Simulation summary

Formula  Space group  Case  Functional  Remark  Electron effective mass [m_0]
P4SeO7  P-1  under 2 GPa  r2SCAN+D3(BJ)  doubtful  0.92